Simulation summary

Compound & Symmetry & Functional & Result \\
\hline
AmHf(BO3)2 & R-3c & r2SCAN & on-site magnetic moment m_Am 6.34 μB \\
RaEu2PdO5 & P4/mbm & r2SCAN & magnetization M 1.33 μ_B/atom \\